Calculated properties

r2SCAN predicts that tetragonal TiV2Ni in P4mm has an absorption of a small sphere in water (400 to 700 nm) of 12 μm²/μm³ and an absorption of a small sphere in water (700 to 1350 nm) of 3.8 μm²/μm³. r2SCAN gives tetragonal MgPdGa5 in P4/mmm an absorption of a small sphere in water (400 to 700 nm) of 8.7 μm²/μm³ and an absorption of a small sphere in water (700 to 1350 nm) of 2.1 μm²/μm³. r2SCAN predicts that monoclinic Sc6Ge2SiSe3 in C2/m has an absorption of a small sphere in water (400 to 700 nm) of 17 μm²/μm³ and an absorption of a small sphere in water (700 to 1350 nm) of 5.5 μm²/μm³. r2SCAN gives BaCu2Sb2 in I4/mmm an absorption of a small sphere in water (400 to 700 nm) of 17 μm²/μm³ and an absorption of a small sphere in water (700 to 1350 nm) of 5.2 μm²/μm³. r2SCAN predicts that tetragonal Pt6ZnSn in P4/mmm has an absorption of a small sphere in water (400 to 700 nm) of 11 μm²/μm³ and an absorption of a small sphere in water (700 to 1350 nm) of 3.1 μm²/μm³. r2SCAN predicts that tetragonal TiMnPd2 in I4/mmm has an absorption of a small sphere in water (400 to 700 nm) of 12 μm²/μm³ and an absorption of a small sphere in water (700 to 1350 nm) of 4.8 μm²/μm³. r2SCAN predicts that ScNi2Si2 in I4/mmm has an absorption of a small sphere in water (400 to 700 nm) of 20 μm²/μm³ and an absorption of a small sphere in water (700 to 1350 nm) of 6.6 μm²/μm³. r2SCAN predicts that trigonal Sc3AsP2 in P-3m1 has an absorption of a small sphere in water (400 to 700 nm) of 13 μm²/μm³ and an absorption of a small sphere in water (700 to 1350 nm) of 4.1 μm²/μm³.